DFT results

SCAN predicts that Al2Ga4P2As3Sb (Cm) (remark: doubtful: it includes the strain energy of another functional's geometry) has an energy of mixing from Ga6P2As3Sb and Al6P2As3Sb in the Cm structure of 5.440 meV/atom.
DFT-LDA predicts that Al5GaP2As3Sb (Cm, #8) (remark: doubtful: it includes the strain energy of another functional's geometry) has an energy of mixing from Ga6P2As3Sb and Al6P2As3Sb in the Cm structure of 9.594 meV/atom.